First-principles data

CaPbCu6Al8O24(110) in Pm-3; DFT (r2SCAN) (remark: may be polar); γ_surf 1.53 J m-2
InAs3O9(10-10) in P-6c2; DFT (r2SCAN); γ_surf 0.64 J m-2
ZnBeTe2 in Pmn21, (010) surface; DFT (r2SCAN); γ_surf 0.32 J m-2
MgCuGa2 in Cmcm, (130) surface; DFT (r2SCAN); γ_surf 0.95 J m-2
SrBiSbO6 in P312, (2-1-12) surface; DFT (r2SCAN); γ_surf 1.18 J m-2
Sr10O4(AsO3)3(AsO4) in P1, (010) surface; DFT (r2SCAN) (remark: may be polar); γ_surf 0.75 J m-2
LiAl16Te8S16(010) in Cm; DFT (r2SCAN) (remark: perhaps lowered by a distortion); γ_surf 0.75 J m-2
alpha-lanthanum metal(10-11); DFT (r2SCAN); γ_surf 0.79 J m-2
AgAuSe in C2/m, (001) surface; DFT (r2SCAN); γ_surf 0.40 J m-2
Li3B3Te2O12 in Ia-3d, (110) surface; DFT (r2SCAN); γ_surf 1.39 J m-2
CsSr3Zn3Si20(111) in P42/mmc; DFT (r2SCAN); γ_surf 0.86 J m-2
Li2Pt2Ga3Si(001) in P-4m2; DFT (r2SCAN); γ_surf 0.72 J m-2
Cs4Na2La2H3F9(100) in Pm-3m; DFT (r2SCAN); γ_surf 0.35 J m-2
CuPt-ordered Ga2AsP in R3m, (01-15) surface; DFT (r2SCAN) (remark: may be polar); γ_surf 1.05 J m-2
GeTa2O6(100) in Cc; DFT (r2SCAN) (remark: may be polar); γ_surf 1.18 J m-2
Mn2Ni4GaSn(112) in P4/mmm; DFT (r2SCAN); γ_surf 1.44 J m-2